DFT results

According to r2SCAN+rVV10, the etch step (*Si)2SiBr2 + HBr(g) → (*Si)SiBr3 + *SiH (HBr breaking the Si-Si back bond; once the site has reacted with 1 HBr) on dimer-reconstructed Si(100)-(2×1) surface with each dimer atom capped by one Br (1.18 nm² surface cell) (remark: includes the strain of a crowded layer) has a length of the new Si-Br bond in the product of 2.21 Å and a length of the new Si-H bond in the product of 1.48 Å.
At the r2SCAN+rVV10 level, the etch step (*O)Si(CH3)3 + HBr(g) → (*O)SiBr(CH3)2 + CH4(g) (HBr replacing CH3) on trimethylsilyl-passivated SiO2 (101) surface (α-cristobalite model) with 2.4 ≡Si-O-SiMe3 and 2.4 OH per nm² (1.63 nm² surface cell) shows a length of the new Si-Br bond in the product of 2.24 Å.
According to r2SCAN+rVV10, the etch step (*Ge)(*GeH)(*Si)Si(OH) + HBr(g) → (*Ge)(*GeH)(*Si)SiBr + H2O(g) (HBr replacing OH) on Si0.5Ge0.5(100), with OH on each dimer's Si and H on its Ge, on alternate sides of the row (at the Si that starts bonded to O at 1.66, Si at 2.36, Ge at 2.40 and Ge at 2.47 Å, whose 1.66 Å bond breaks, 1.22 nm² cell) (remark: one random arrangement of the alloy) has a length of the new Si-Br bond in the product of 2.25 Å.